Simulation summary

| crystal | space group | theory | result |
|---|---|---|---|
| Au4Cu5Ga | #2 | DFT (r2SCAN) | second-order elastic constant C45 5.3 GPa; second-order elastic constant C46 5.4 GPa; second-order elastic constant C56 11.2 GPa |
| Ca2MgO6Te | #14 | DFT (r2SCAN) | second-order elastic constant C46 1.1 GPa |